Computed values

crystal  symmetry  case  functional  result  experimental value
Er₇LaNa₂₄Br₄₈  P1̄  -  r2SCAN+rVV10  density 4.14 g/cm³; energy above competing phases 14 meV/atom  -
ordered In₀.₁₂₅Al₀.₈₇₅TiN₂  P1̄  ISPIN = 1  r²SCAN  density 5.13 g/cm³; cohesive energy 5.85 eV/atom; states at Fermi level 0.341 per eV per atom  -
Cu₃RuSc₄  P4/mmm  -  r²SCAN  density 5.82 g/cm³; energy above competing phases 1 meV/atom; cohesive energy 4.64 eV/atom; states at Fermi level 0.64 per eV per atom  -
Ba₂Zn₂P₂O₁₁Te  P2₁/c  -  r²SCAN  density 4.79 g/cm³; energy above competing phases -7 meV/atom; cohesive energy 5.05 eV/atom  -
fergusonite lutetium niobate  C2/c  -  r2SCAN+rVV10  density 7.79 g/cm³; energy above competing phases -112 meV/atom; cohesive energy 7.24 eV/atom  -
In15AlSb16  Cm  -  r2SCAN+rVV10  density 5.59 g/cm³; energy above competing phases 12 meV/atom; cohesive energy 2.93 eV/atom  -
Sc6Cu2Ga  Immm  -  r²SCAN  density 4.24 g/cm³; energy above competing phases 37 meV/atom; cohesive energy 4.15 eV/atom; states at Fermi level 0.83 per eV per atom  -
HfTi5C3  C2/m  -  r²SCAN  density 6.11 g/cm³; energy above competing phases 55 meV/atom; cohesive energy 6.55 eV/atom; states at Fermi level 0.60 per eV per atom  -
InSe₃  P1  -  r²SCAN  density 4.78 g/cm³; energy above competing phases 56 meV/atom; cohesive energy 2.87 eV/atom  -
HgAg₂GeTeS₃  Cm  -  r2SCAN+rVV10  density 6.06 g/cm³; energy above competing phases 41 meV/atom; cohesive energy 3.08 eV/atom  -
Pd₅Ge  C2/m  -  r²SCAN  density 11.20 g/cm³; energy above competing phases -14 meV/atom; cohesive energy 4.37 eV/atom; states at Fermi level 0.48 per eV per atom  -
ScIn2S4  C2/m  -  r2SCAN+rVV10  density 4.21 g/cm³; energy above competing phases 62 meV/atom; cohesive energy 4.31 eV/atom  -
ferrous titanate (FeTiO₃)  Cc  -  r2SCAN+U  density 4.79 g/cm³; energy above competing phases 25 meV/atom  FeTiO3 (ilmenite, R-3): density = 4.7 g/cm³
Os₂TaSc  Fm3̄m  -  r²SCAN  density 15.68 g/cm³; energy above competing phases -92 meV/atom; cohesive energy 7.66 eV/atom; states at Fermi level 0.09 per eV per atom  -
HfIn₇Cu₁₆O₃₂  C2  -  r2SCAN+U  density 7.24 g/cm³; energy above competing phases 41 meV/atom; states at Fermi level 0.13 per eV per atom  -
Hf₅Ge₃B  P6₃/mcm  -  r²SCAN  density 12.00 g/cm³; energy above competing phases 10 meV/atom; cohesive energy 6.32 eV/atom; states at Fermi level 0.53 per eV per atom  -
pyrochlore lanthanum hafnium oxide  Fd3̄m  -  r2SCAN+rVV10  density 8.00 g/cm³; energy above competing phases -72 meV/atom; cohesive energy 7.70 eV/atom  density = 7.84 g/cm³ (pyrochlore)
2H-niobium disulphide  P6₃/mmc  -  rev-vdW-DF2  density 4.45 g/cm³; energy above competing phases 13 meV/atom; states at Fermi level 0.96 per eV per atom  density = 4.41 g/cm³ (hexagonal)
MnSr₈Ba₇O₁₆  C2/m  -  r2SCAN0  density 5.55 g/cm³; energy above competing phases 72 meV/atom  -
scheelite-type scandium vanadate  -  -  r2SCAN+rVV10  density 4.29 g/cm³; energy above competing phases 9 meV/atom; cohesive energy 6.60 eV/atom  ScVO4 (I41/amd): density = 3600 kg/m³
ordered Ba₀.₈₇₅Ca₀.₁₂₅Cu₂O₂  I4̄2m  -  r2SCANh  density 5.90 g/cm³; energy above competing phases 13 meV/atom  -
AgCu₂Y₂  Cmmm  -  r2SCAN+rVV10  density 6.83 g/cm³; energy above competing phases 9 meV/atom; cohesive energy 4.28 eV/atom; states at Fermi level 0.66 per eV per atom  -
Pd₄La₃  R3̄  -  r²SCAN  density 8.50 g/cm³; energy above competing phases 8 meV/atom; cohesive energy 4.88 eV/atom; states at Fermi level 0.60 per eV per atom  -
Hf16Ti16BC31  P4/mmm  no spin  r²SCAN  density 9.08 g/cm³; cohesive energy 7.49 eV/atom; states at Fermi level 0.129 per eV per atom  -
CsLaCdTe3  Cmcm  -  r2SCAN+rVV10  density 5.40 g/cm³; energy above competing phases -20 meV/atom; cohesive energy 3.68 eV/atom  density = 5.404 g/cm³ (orthorhombic, calculated from X-ray cell)
AlThGe  I4₁md  -  r²SCAN  density 8.16 g/cm³; energy above competing phases 19 meV/atom; cohesive energy 5.07 eV/atom; states at Fermi level 0.76 per eV per atom  -
HoLiS₂  R3̄m  -  r2SCAN+rVV10  density 4.95 g/cm³; energy above competing phases -58 meV/atom  -
HoICl₂  C2/m  -  r2SCAN+D4  density 4.34 g/cm³; energy above competing phases 1 meV/atom  -
ordered Hg₀.₂₅Cd₀.₇₅Te  P4̄3m  -  r2SCAN+rVV10  density 6.28 g/cm³; energy above competing phases 4 meV/atom; cohesive energy 2.25 eV/atom  -
Al₂Mg₁₅Ba₂  C2/m  -  r2SCAN+rVV10  density 2.42 g/cm³; energy above competing phases -2 meV/atom; cohesive energy 2.16 eV/atom; states at Fermi level 0.42 per eV per atom  -
Ru₁₁PdO₄₈  C2  -  r2SCAN+rVV10  density 3.84 g/cm³; energy above competing phases 188 meV/atom; cohesive energy 4.13 eV/atom  -
NaMgBO3  C2/c  -  r²SCAN  density 2.99 g/cm³; energy above competing phases -3 meV/atom; cohesive energy 5.53 eV/atom  -